Computed values

BePbN2 (I-42d), on the lattice of BeGeN2 / PBEsol / bulk modulus K 361 GPa
CrGa (Pm$\bar{3}$m) / MACE-MPA-0 (machine-learned potential) / bulk modulus K 103 GPa
Tl$_4$CdHgSi$_2$Se$_8$ (P$\bar{4}$2m) / PBEsol / bulk modulus K 31 GPa
MgCdPd4Ga2 (P4/mmm) / PBEsol / bulk modulus K 144 GPa
Pt$_3$PdGe$_4$ (Pm) / PET-OMat-S (machine-learned potential) / bulk modulus K 137 GPa
Pt$_2$Cu$_3$Al$_2$ (R3m) / EAM (force field) (remark: doubtful: it relaxed to a cell whose proportions differ from the given one's by over 8%) / bulk modulus K 131 GPa
GaBP$_2$ (R3m) / r²SCAN / bulk modulus K 114 GPa
LaZnSb (P6$_3$/mmc) / PBEsol / bulk modulus K 67 GPa
CdBe$_3$S$_3$Te (R3m) / N12 / bulk modulus K 73 GPa
Ba2Zn2Pb (C2/c) / PBEsol / bulk modulus K 30 GPa
Ru$_2$CoAl (P4/mmm) / PET-OMat-S (machine-learned potential) / bulk modulus K 217 GPa
Au$_4$GeSb$_3$ (Pm$\bar{3}$m) / r²SCAN / bulk modulus K 93 GPa
ordered InAs$_{0.75}$Sb$_{0.25}$ (P$\bar{4}$m2) / PET-OMAD-S (machine-learned potential) / bulk modulus K 49 GPa
Al2AsSb (R3m) / LDA / bulk modulus K 63 GPa
Pd$_5$Al$_3$ (Cmmm) / PET-OMat-S (machine-learned potential) / bulk modulus K 156 GPa
ScGaB$_2$O$_6$ (R$\bar{3}$) / PET-OMat-S (machine-learned potential) / bulk modulus K 171 GPa
Ta2AuAl (I4/mmm) / PET-MAD-S 1.6 (machine-learned potential) / bulk modulus K 185 GPa
Co$_3$AgCu$_4$ (Cm) / PET-OMat-S (machine-learned potential) / bulk modulus K 144 GPa
AlAs (Pa-3), on the lattice of GaAs / PET-OMat-S (machine-learned potential) / bulk modulus K 60 GPa [expt.: unstrained AlAs (zincblende, F-43m): bulk modulus 77 GPa]
AuSn$_2$Sb$_3$ (Cc) / PET-OMat-S (machine-learned potential) / bulk modulus K 40 GPa
TiAu$_6$Al$_6$ (Immm) / PET-OMat-S (machine-learned potential) / bulk modulus K 109 GPa
Rh$_2$PbAs (Pmc2$_1$) / MACE-MPA-0 (machine-learned potential) / bulk modulus K 100 GPa
Fe2NiSn (P4/mmm) / MACE-MPA-0 (machine-learned potential) / bulk modulus K 145 GPa
ZrCo5 (P6/mmm) / PBEsol / bulk modulus K 204 GPa
Nb$_5$Rh (C2/m) / MACE-MPA-0 (machine-learned potential) / bulk modulus K 215 GPa
Ti$_4$InSnC$_2$ (P$\bar{6}$m2) / PBEsol / bulk modulus K 144 GPa
CsMg$_4$PAs$_2$ (P4/mmm) / r²SCAN / bulk modulus K 31 GPa
MnNi$_5$Pd$_2$ (I4/mmm) / PET-OMat-S (machine-learned potential) / bulk modulus K 175 GPa
ZrTaMo4 (Cmmm) / PET-OMat-S (machine-learned potential) / bulk modulus K 205 GPa
MnFe$_4$Co$_2$Pt (I4/mmm) / MACE-MPA-0 (machine-learned potential) / bulk modulus K 185 GPa
AuNi$_2$IO$_6$ (R3) / PET-OMat-S (machine-learned potential) / bulk modulus K 114 GPa
ordered Ta$_{0.25}$Nb$_{1.75}$N (P3m1) / MACE-MPA-0 (machine-learned potential) / bulk modulus K 246 GPa